Calculated properties

Ba2SrZn2P4 (C2/m) by r2SCAN+rVV10 -> cell volume per atom 24 A^3/atom
Sr3Te2O9 (P63/mmc) by r2SCAN shifted to the HSE06 gap -> ordinary-ray index of refraction at a wavelength of 589 nm 1.89, refractive index along the c axis at 589 nm 1.87